{"formula": "a-In–Ga–Zn–O with cation ratio In:Ga:Zn = 3:1:1", "case": "In atom (bonded to 4 O and 1 H; to 5 O without the defect; 1.79 Å from the defect) at an O vacancy holding one H (charge +1; as H on metal; the missing O was bonded to 2 In and 2 Zn; nearest metals Zn at 1.5 Å, In at 2.2 Å, In at 2.3 Å, Zn at 2.3 Å and Zn at 3.4 Å)", "xc": "r²SCAN", "remark": "not checked against measurements; a learned potential made the glass; without the cell's charged background, about 0.2 eV higher per unit of positive charge; with the core hole its sign may differ", "initial-state In 1s binding energy relative to the average for indium in the defect-free film [eV]": 0.33, "initial-state contribution to the In 1s binding energy shift, referenced to the same atom with no defect present [eV]": 0.18}
{"formula": "amorphous In-Ga oxide (In:Ga = 2:1)", "case": "In atom (bonded to 6 O; 3.50 Å from the defect) at interstitial H (charge +1; as a hydroxyl; nearest metals In at 2.5 Å, In at 2.5 Å, In at 2.6 Å, In at 2.9 Å and Ga at 3.0 Å)", "xc": "r²SCAN", "remark": "not checked against measurements; a learned potential made the glass; without the cell's charged background, about 0.2 eV higher per unit of positive charge; with the core hole its sign may differ", "initial-state In 1s binding energy relative to the average for indium in the defect-free film [eV]": -0.06, "initial-state contribution to the In 1s binding energy shift, referenced to the same atom with no defect present [eV]": 0.01}
{"formula": "amorphous In-Zn oxide (In:Zn = 2:1)", "case": "In atom (bonded to 6 O; to 5 O without the defect; 3.46 Å from the defect) at interstitial H (charge -1; as H on metal; nearest metals Zn at 1.6 Å, Zn at 2.4 Å, In at 2.7 Å, In at 3.3 Å and In at 3.4 Å)", "xc": "r²SCAN", "remark": "not checked against measurements; a learned potential made the glass; usually not the lowest form at this charge; without the cell's charged background, about 0.2 eV higher per unit of positive charge; with the core hole its sign may differ", "initial-state In 1s binding energy relative to the average for indium in the defect-free film [eV]": -0.18, "initial-state contribution to the In 1s binding energy shift, referenced to the same atom with no defect present [eV]": -0.24}
{"formula": "amorphous In-Ga-Zn oxide (In:Ga:Zn = 3:2:1)", "case": "In atom (bonded to 5 O; 3.79 Å from the defect) at an O vacancy (charge +2; the missing O was bonded to 2 In and 1 Ga; nearest metals Ga at 2.1 Å, In at 2.4 Å, In at 2.4 Å, In at 3.5 Å and Ga at 3.7 Å)", "xc": "r²SCAN", "remark": "not checked against measurements; a learned potential made the glass; without the cell's charged background, about 0.2 eV higher per unit of positive charge; with the core hole its sign may differ", "initial-state In 1s binding energy relative to the average for indium in the defect-free film [eV]": 0.23, "initial-state contribution to the In 1s binding energy shift, referenced to the same atom with no defect present [eV]": 0.18}